r²SCAN predicts that ScMn2 intermetallic (Cmcm, No. 63) has a net spin moment of 0.0 Bohr magnetons per atom.

r²SCAN predicts that SrCuAsSe3 (P21/m, No. 11) has an atomic volume of 24 Å3/atom.